crystal & symmetry & system & theory & remark & result \\
\hline
HPbOI & - & freestanding sheet & HSE06 & - & VBM depth below vacuum 6.31 eV \\
RuNi$_2$Cu$_2$ (0001) surface & R-3m, no. 166 & slab thickness = 10.2 Å & WC & doubtful: it includes the strain energy of another functional's geometry & surface energy γ 1.91 J/m2 \\
CaMg2Ir & Cmcm & (010) surface, 10.2 Å film & HSE06 & doubtful: it includes the strain energy of another functional's geometry & surface energy γ 0.65 J/m2 \\
In$_2$AlPAs$_2$ & P1, no. 1 & neutral native arsenic interstitial ($\mathrm{As_{i}}$), periodic cell with 24 atoms & PBEsol+D3(BJ) & doubtful & net magnetic moment of the simulation cell (spin only) 0.103 μB; max. atomic spin moment m$_s$ 0.029 μB \\
Ti$_4$SnBiN$_2$ & P-6m2, no. 187 & - & r²SCAN+SOC & - & calculated electronic band gap 0.00 eV \\
LiMgCl2Br & P21/m & (010) surface, 11.3 Å film & PBEsol & - & electron affinity (EA) 2.38 eV \\
TiCu$_2$ (100) surface & Cmcm, no. 63 & slab thickness = 3.9 Å & r²SCAN+D3(BJ)-ATM & - & workfunction 4.70 eV \\
Pt$_2$GaSi & P2$_1$/m, no. 11 & neutral silicon vacancy (VSi), vs. pure elements, 32 atoms/cell & r²SCAN+SOC & doubtful: it includes the strain energy of another functional's geometry & E$_{form}$ 2.42 eV \\
Ga3Al2N2P3 & Cm & As substituting for N (next to 2 Al and 2 Ga), 1 in 6 & MN15 & - & calculated largest energy gap near the Fermi level 2.630 eV; calculated E$_{LUMO}$ − E$_{HOMO}$ 2.630 eV \\
UB$_{12}$ (uranium dodecaboride) & Fm-3m, no. 225 & (001) face, slab thickness = 11.1 Å & PBEsol & - & density of states within about 0.2 eV of the Fermi energy 0.444 states/eV per atom \\
Ti$_3$Ru$_2$ & P4/mmm, no. 123 & - & HSEsol & - & calculated electronic band gap 0.00 eV \\
Hf$_2$ZrTi$_2$S$_{10}$ & C2/m, no. 12 & freestanding sheet, 2-layer stack & HSE06+D3(BJ) & - & electron affinity (EA) 5.38 eV \\
C40 chromium disilicide & P6$_2$22, no. 180 & rhenium at the silicon position (ReSi), on 1 of 18 sublattice sites & r²SCAN+SOC & doubtful: it includes the strain energy of another functional's geometry & substitution energy E$_{sub}$ 3.02 eV \\
HgZn$_2$Se$_3$ & Cc, no. 9 & - & PET-OMat-S (machine-learned potential) & - & average volume per atom 25.8 Å^3/atom \\
WMoSTe3 & P3m1 & Br substituting for S (next to 3 Mo), 1 in 6 & rVV10 & doubtful & net magnetic moment of the simulation cell (spin only) 0.387 μB; max. atomic spin moment m$_s$ 0.104 μB \\
CrCuAl & P4/nmm & Ga substituting for Al, 1 in 8 & optB86b-vdW & doubtful: it includes the strain energy of another functional's geometry & substitution energy E$_{sub}$ 0.32 eV \\
NaIBr3 & P-1 & S substituting for Br (3-fold site), 1 in 18 & CAM-B3LYP & doubtful & calculated largest energy gap near the Fermi level 4.277 eV \\
Nb$_6$WRh & I4/mmm, no. 139 & nickel at the rhodium position (NiRh), on 1 of 4 sublattice sites & r²SCAN & - & cell length a 4.580 Å; lattice parameter c 13.05 Å; mean dopant-site bond length (CN = 8) 2.777 Å; change in average atomic volume -0.352 % \\
Ca$_2$PtAl$_3$ & R-3m, no. 166 & magnesium at the calcium position (MgCa), dopant: Mg, 6.25% & HSE06 & - & density of states within about 0.4 eV of the Fermi energy 0.352 states/eV per atom \\
HfAuZn4 & P6/mmm & (11-20) surface, 6.4 Å film & HISS & - & calculated electronic band gap 0.00 eV \\
TiMo$_2$ & I4/mmm, no. 139 & zirconium at the titanium position (ZrTi), on 1 of 9 sublattice sites & r²SCAN+SOC & doubtful: it includes the strain energy of another functional's geometry & substitution energy E$_{sub}$ 0.44 eV \\
Sc$_3$CuO (110) surface & Cmcm, no. 63 & slab thickness = 6.3 Å & r²SCAN & - & density of states within about 0.2 eV of the Fermi energy 0.811 states/eV per atom \\
Cs$_4$BaCaCl$_4$IBr$_3$ & Amm2, no. 38 & - & HSE06 & - & average volume per atom 43.3 Å^3/atom \\
Pt$_5$Cu$_3$ & P1, no. 1 & - & HSE06 & - & density of states within about 0.4 eV of the Fermi energy 0.547 states/eV per atom \\
Na2NiVF7 & Imma & neutral Na vacancy (site 1 of 2), 44-atom cell, from the pure elements & HSE06 & not the ground state; doubtful: it includes the strain energy of another functional's geometry & E$_{form}$ 4.38 eV \\
Co2Pt3Cu7 & Cmmm & - & MACE-MPA-0 (machine-learned potential) & - & average volume per atom 12.9 Å^3/atom \\
IrAgCu$_6$ & P4/mmm, no. 123 & cadmium at the silver position (CdAg), on 1 of 4 sublattice sites & LDA & doubtful: it includes the strain energy of another functional's geometry & substitution energy E$_{sub}$ -0.17 eV \\
Sc$_5$PSe$_4$ (100) surface & I4/m, no. 87 & slab thickness = 12.8 Å & HSE03 & doubtful: it includes the strain energy of another functional's geometry & surface energy γ 0.91 J/m2 \\
Al$_3$In$_5$O$_{12}$ & Imm2, no. 44 & - & PBEsol & - & bulk elastic modulus 164 GPa \\
Rb$_2$KRhF$_6$ (110) surface & Fm-3m, no. 225 & slab thickness = 12.6 Å & vdW-DF3-opt1 & doubtful: it includes the strain energy of another functional's geometry & surface energy γ 0.43 J/m2 \\
ScCoPdZn & F-43m, no. 216 & neutral scandium-on-zinc antisite defect (ScZn), periodic cell with 32 atoms & r²SCAN & - & average nearest-neighbor outward relaxation at the defect site 0.007 Å; max. displacement of host atoms 0.064 Å \\
LaRuPd$_2$Al$_4$ & R-3m, no. 166 & neutral palladium-on-aluminum antisite defect (PdAl) (13-fold site), vs. pure elements, 32 atoms/cell & rMS-RPBEl & doubtful: it includes the strain energy of another functional's geometry & E$_{form}$ 1.39 eV \\